Simulation summary

interfacial B in the Cu(111)/N-TaN(0001) coincidence interface (N-terminated TaN, WC structure type), one solute per 0.66 nm² of interface, lattice-matched at 4:3 surface cells with a 30° twist, mismatch strain of -0.6% and -0.6% taken up by TaN by r2SCAN (remark: not checked against measurements; an idealized interface, with no sites tried inside the TaN; the fracture surfaces are metastable) → free surface segregation energy, bulk Cu interstitial site → Cu fracture surface (negative when surface-bound) -0.36 eV